First-principles data

amorphous HfO₂ surface with an OH density of 6.7 nm⁻², reaction [C4H10O3P]H* + Ru(EtCp)2 → [C4H10O3P]Ru(EtCp)* + EtCpH (Ru(EtCp)2 = bis(ethylcyclopentadienyl)ruthenium) at a full inhibitor layer of butylphosphonic acid (bound by BuPO3H2 + OH* → PC4H10O3* + H2O; 3.3 per nm²), 1.19 nm² supercell by ωB97M-V//r²SCAN+rVV10 (remark: not checked against measurements; one patch of a glass that a learned potential made) -> reaction energy with the products still adsorbed, referenced to the separated reactants 0.87 eV, overall reaction energy, separated reactants to separated products 1.69 eV
clean (0001) facet of Ru, reaction HfCp(NMe2)3 → C11H22HfN3* + H* (by C-H scission; HfCp(NMe2)3 = (cyclopentadienyl)tris(dimethylamido)hafnium) at a full inhibitor layer of hexafluoroacetylacetone (enol) (bound by Hhfac → C5HO2F6* + ½ H2; 2.5 per nm²), less one molecule per cell,, 1.57 nm² slab cell, gas phase at 10 Pa by transition-state theory on r²SCAN+rVV10 (remark: not checked against measurements; with estimated vibrations) -> kB T² d ln k/dT for the reaction from the adsorbed state at 250 °C 0.97 eV, log10(A / s⁻¹) for the reaction from the adsorbed state at 250 °C 13.1, log10(k/s⁻¹) from the adsorbed state at 250 °C 3.7, log10 of the reaction probability at 250 °C 0.0
α-SiO₂(0001) (quartz) bearing 9.7 geminal Si-OH groups per nm², ordered monolayer of the aminosilane C8H21NSi (O-H* + R-SiMe2(NMe2) → O-SiMe2R* + HNMe2, R = butyl), 2.44 × 10¹⁴ molecules/cm², 2 per cell by rev-vdW-DF2 (remark: not checked against measurements) -> energy change per molecule on reaction of the gas with the uncoated surface (negative if energy is released) -0.80 eV, SAM formation energy per area vs the unfunctionalized surface and gas-phase precursor (favorable when negative) -1.9 eV/nm²
single Cl-for-O substitution in an amorphous oxide with cation composition In:Ga:Zn = 3:2:1, O site originally coordinated by Ga (1.84 Å) and two In (2.08, 2.11 Å), EF at the CBM, referenced to ½Cl₂ and ½O₂ by DFT-HSE06 (remark: a learned potential made the glass; not checked against measurements; one site in one model; the ion has left its site, so it's more like an interstitial near a neutral vacancy) -> energy required to form the defect in charge state -1 4.11 eV
Si-doped t-Hf₀.₅Zr₀.₅O₂ (P42/nmc, 6.25% Si on cation sites), in-plane lattice fixed to the polar phase's (111) plane at +2% biaxial strain, most stable orientation of this phase, one Hf₁₅Zr₁₅Si₂O₆₄ special quasirandom structure by DFT-PBEsol (remark: the same calculation in r2SCAN+rVV10 missed its lab check; the tetragonal cell is distorted, and is tetragonal only on average) -> average low-frequency dielectric constant at constant strain 29.6, static relative permittivity perpendicular to the film plane, strain held fixed, 4-fold axis inclined about 55° to the normal 26.4, minimum principal value of the static relative permittivity tensor at fixed strain 22.6, intermediate principal component of the static permittivity tensor (clamped) 29.6, largest principal static dielectric constant at fixed strain 36.6
Nb on Ta's site in amorphous Ru50Ta50, mean over sites by RPBE on r²SCAN geometries (remark: the same calculation in r2SCAN missed its lab check; a learned potential made the glass; only 2 sites gave a value; sites were chosen for an easy hop of the host's atom) -> difference in vacancy-mediated diffusion activation energy from Ta self-diffusion, taken as barrier difference less vacancy binding energy -0.04 eV
amorphous hydrogenated silicon with 10 at.% hydrogen content (simulated as H₁₂Si₁₀₈), reaction Si-H + H2O → Si-OH + H2 of one molecule with one Si-H bond, 3 typical bonds, averaged by rev-vdW-DF2 on r²SCAN+rVV10 geometries (remark: the same calculation in r2SCAN+rVV10 missed its lab check on reaction energies; a learned potential made the glass; some cells of the glass have a lower form) -> ΔE_rxn (vs. free molecule + empty glass, by-product removed to the gas phase, negative = favourable) -0.54 eV
low-density amorphous structure of InGaZnO₄ at 5.24 grams per cubic centimetre, Ga atom (bonded to 4 O; 2.78 Å from the defect) at an O vacancy holding one H (charge -1; as H on metal; the missing O was bonded to 2 In and 2 Zn; nearest metals In at 1.7 Å, Zn at 1.8 Å, In at 2.1 Å, Zn at 2.3 Å and Ga at 3.4 Å) by LAK on r²SCAN geometries (remark: such values missed their lab check; a learned potential made the glass; it may ionize in a larger cell; metals trap two of the electrons, and in HSE06 such forms are almost never as stable as charge +1) -> ⁷¹Ga quadrupole coupling constant (C_Q) 25.7 MHz
self-trapped holes (a peroxide at charge +2) in amorphous In-Ga-Zn oxide (In:Ga:Zn = 10:1:1), on atoms within a few Å of an O site at the top of the valence band, originally bonded to Zn at 2.08 Å, In at 2.10 Å, In at 2.11 Å, In at 2.21 Å, Fermi level at the conduction band minimum, against the perfect film by HISS (remark: a learned potential made the glass; not checked against measurements, and a related check on crystals missed; one site in one model) -> energy required to form the defect in charge state +2 3.48 eV
orthorhombic HfO₂(100)/amorphous SiO₂ stack, Si atom (bonded to 4 O at 1.62 to 1.64 Å; 5.3 Å into the amorphous SiO2 from the interface) in a stack by PBEsol ΔSCF on HSE06 geometries (remark: atoms' shifts narrowly missed their lab check; one small model of the interface; the frozen core made Si's shifts 12% too large in test molecules) -> Si 2p chemical shift from the average binding energy in the bulk-like region of the amorphous SiO₂ 0.11 eV, initial-state Si 2p CLS (vs. a-SiO₂ interior average) 0.16 eV, final-state contribution to the Si 2p core-level shift relative to the mean line inside the amorphous SiO₂ -0.05 eV
CH₃C(O)CHCCH* → CH₃CCHCCH* + O* on Mo(321) by RPBE//rev-vdW-DF2 (remark: not checked against measurements) -> ΔrE for separately adsorbed species -1.11 eV
tetragonal (P42/nmc) ZrO2 with Sc on 6.25% of the cation sites and F on 3.12% of the anion sites, stress-free, one quasi-random Zr30Sc2O62F2 cell by HSE06 on r²SCAN+rVV10 geometries (remark: not checked against measurements) -> HOMO offset relative to the polar orthorhombic Pca2_1 phase, with levels aligned at the anions -0.16 eV, CBM relative to the polar Pca21 phase's CBM, anion-aligned 0.02 eV